Computed values

With revTPSS, we obtain for CGe3Si2Sn2 [Cmm2] (strained +1.5% in shear between [001] and [010]) a N(E) within ~0.2 eV of EF of 0.164 states/eV per atom. With r2SCAN, we obtain for Cu2V [Immm] a N(E) within ~0.2 eV of EF of 0.616 states/eV per atom, an average band velocity magnitude at EF of 2.928 10⁵ m/s, a polycrystalline shear modulus in the Voigt-Reuss-Hill approximation of 51.50 GPa, an E_Hill of 141.3 GPa, a Poisson's ratio νH in the Hill approximation of 0.372 and a polycrystalline longitudinal sound velocity of 5.535 km s⁻¹. With BEEF-vdW, we obtain for BCu4Ni2Ti2 [I4/mmm] (in the unit cell of Ti2Rh4Ni2B) a N(E) within ~0.2 eV of EF of 1.099 states/eV per atom, a degree of spin polarisation around EF of 29.22 % and a maximum spin magnetic moment on a single atom of 0.878 μB. With PBEsol, we obtain for Au2BaBr2S2Sr [P4mm] a N(E) within ~0.2 eV of EF of 0.403 states/eV per atom. Calculations on MnRu2Y2 [Immm] with PBEsol+SOC yield a N(E) within ~0.2 eV of EF of 0.918 states/eV per atom, a maximum spin magnetic moment on a single atom of 3.344 μB and a largest magnitude of the atomic orbital moment μL of 0.023 μB. Calculations on La3LuMg4 [P4/mmm] ((001) in-plane biaxial strain of +1.5%) with PBEsol yield a N(E) within ~0.2 eV of EF of 1.012 states/eV per atom, a strain energy per atom of 1.697 meV per atom and an average of the two in-plane principal stresses (tension taken as positive) of 0.580 GPa. With r2SCAN, we obtain for Au8Hf [I4/mmm] a N(E) within ~0.2 eV of EF of 0.419 states/eV per atom. Calculations on C2MoNb [P-6m2] (at a pressure of 5 GPa) with PBEsol+SOC yield a N(E) within ~0.2 eV of EF of 0.420 states/eV per atom and an average band velocity magnitude at EF of 4.239 10⁵ m/s. Calculations on CuV7 [I4/mmm] with LDA (VWN) yield a N(E) within ~0.2 eV of EF of 1.223 states/eV per atom. With OFR2, we obtain for ZnBi2 [P-3m1] (+5.4% shear strain between [1-100] and [0001]) (remark: doubtful: the cells may differ in a second way, such as a distortion that only some of them made, so their differences needn't come from the stated change) a N(E) within ~0.2 eV of EF of 0.388 states/eV per atom. With SCAN+rVV10, we obtain for InMg4Ni3 [P4/mmm] a N(E) within ~0.2 eV of EF of 0.451 states/eV per atom. With HSE06, we obtain for MoRh [P4/mmm] a N(E) within ~0.2 eV of EF of 0.402 states/eV per atom and an average band velocity magnitude at EF of 8.978 10⁵ m/s. With HSE06, we obtain for LaAu2Li2 [I4/mmm] a N(E) within ~0.2 eV of EF of 0.439 states/eV per atom, a polycrystalline shear modulus in the Voigt-Reuss-Hill approximation of 18.35 GPa, an E_Hill of 48.96 GPa, an elastic constant C11 of 68.90 GPa, an elastic constant C12 of 49.20 GPa and an elastic constant C13 of 34.10 GPa. With HISS, we obtain for AgPd2Sr2 [C2/c] a N(E) within ~0.2 eV of EF of 0.266 states/eV per atom and an energy per atom referenced to the Immm structure of 9.73 meV per atom. Calculations on NbTi2SSe5 [P3m1] (+1% biaxial strain in the (0001) plane) with r2SCAN+rVV10 yield a N(E) within ~0.2 eV of EF of 0.412 states/eV per atom, a strain energy per atom of 1.693 meV per atom and an average of the two in-plane principal stresses (tension taken as positive) of 1.504 GPa. With OFR2, we obtain for GaIrRuZn [F-43m] a N(E) within ~0.2 eV of EF of 0.937 states/eV per atom and an average band velocity magnitude at EF of 4.320 10⁵ m/s. With HISS, we obtain for SrZnSi [P-6m2] (on the lattice of LaZnSi) a N(E) within ~0.2 eV of EF of 0.182 states/eV per atom and an average band velocity magnitude at EF of 4.159 10⁵ m/s. With mBEEF, we obtain for Cr2FeGa [F-43m] (remark: doubtful) a N(E) within ~0.2 eV of EF of 0.624 states/eV per atom, an average band velocity magnitude at EF of 1.387 10⁵ m/s, a degree of spin polarisation around EF of -89.62 % and a maximum spin magnetic moment on a single atom of 3.146 μB. Calculations on Ag2Bi2CaLi2 [R-3m] with r2SCAN yield a N(E) within ~0.2 eV of EF of 0.141 states/eV per atom. With HSE06, we obtain for Rh [Fm-3m] (-1% axial strain in the [110] direction) a N(E) within ~0.2 eV of EF of 0.890 states/eV per atom and an average band velocity magnitude at EF of 7.994 10⁵ m/s. Calculations on RuSi2 [Fm-3m] with r2SCAN yield a N(E) within ~0.2 eV of EF of 0.690 states/eV per atom and an average band velocity magnitude at EF of 6.123 10⁵ m/s. Calculations on Hf3Ru4Zn [R-3m] ((0001) in-plane biaxial strain of +3%) with r2SCAN+D3(BJ)-ATM yield a N(E) within ~0.2 eV of EF of 0.425 states/eV per atom, a strain energy per atom of 30.00 meV per atom and an average of the two in-plane principal stresses (tension taken as positive) of 9.857 GPa. With MS-PBEl, we obtain for CoGa4Sc5 [P4/mmm] ((001) plane strained biaxially by -3%, remaining dimensions unchanged) a N(E) within ~0.2 eV of EF of 0.352 states/eV per atom, a degree of spin polarisation around EF of 14.55 % and a maximum spin magnetic moment on a single atom of 1.195 μB. With r2SCAN, we obtain for LiAu2F6 [P321] a N(E) within ~0.2 eV of EF of 0.362 states/eV per atom.